We ran optB86b-vdW on Tl2Ti (C2/m) and found that its highest magnetic moment on any atom is 0.98 μ_B, its magnetization is 0.00 T, its absolute spin polarisation at the Fermi level is 0.00 % and its energy by which FM order is favored over the best competing order is -39 meV per magnetic atom. When BeMgH4 (Pnma) is calculated with DFT-HSE06, the calculated band-gap energy is 5.36 eV. When Zn2Ca3O5 (P2_1/m) is calculated with DFT-r2SCAN, the magnetic moment per atom is 0.00 μB per atom. We ran DFT-r2SCAN on CrS2 (Fd-3m) and found that its enthalpy of formation is -0.73 eV atom⁻¹.